{"formula": "tetragonal Ti2Fe2Rh2GaAl", "sg": "P-4m2, #115", "xc": "HSE", "calculated maximum gap around the Fermi energy [eV]": 1.127, "calculated HOMO-LUMO energy gap ΔE_HL [eV]": 1.127}
{"formula": "monoclinic Sn2Pt2S7Te", "sg": "Cm, #8", "case": "neutral Te_Sn (next to 5 S and 1 Te), periodic cell with 24 atoms", "xc": "r²SCANh", "remark": "doubtful", "calculated maximum gap around the Fermi energy [eV]": 0.701, "calculated HOMO-LUMO energy gap ΔE_HL [eV]": 0.701}
{"formula": "Y6ScInN8", "sg": "P2/m", "xc": "DD-PBE0", "calculated maximum gap around the Fermi energy [eV]": 1.207, "calculated HOMO-LUMO energy gap ΔE_HL [eV]": 1.207}
{"formula": "In2AlAs3", "sg": "Cm", "case": "Hg substituting for Al, 1 in 5", "xc": "r²SCAN", "calculated maximum gap around the Fermi energy [eV]": 0.571, "calculated HOMO-LUMO energy gap ΔE_HL [eV]": 0.000}